{"compound": "a-InGaZnO4 (cooling rate 3 K/ps)", "system": "Zn atom (neighbours O at 1.92, 2.10 and 2.11 Å; H at 1.58 Å; nearest metal Ga at 2.94 Å; 1.58 Å from the defect) at an O vacancy holding one H (charge -1; as H on metal; the missing O was bonded to 1 Ga and 3 Zn; nearest metals Zn at 2.0 Å, Ga at 2.0 Å, In at 2.1 Å, Zn at 2.8 Å and Ga at 2.9 Å)", "method": "r2SCAN", "remark": "such values missed their lab check; a learned potential made the glass; metals trap two of the electrons, and in HSE06 such forms are almost never as stable as charge +1", "quadrupole coupling C_Q of ⁶⁷Zn [MHz]": -37.6, "field-gradient asymmetry η": 0.87}